Crystal, Symmetry, Functional, Mixing energy relative to LaY2Sc3O9 and LaBi2Sc3O9 in the Cm structure [meV atom⁻¹]
LaYBiSc3O9, Cm, r2SCAN, -2.044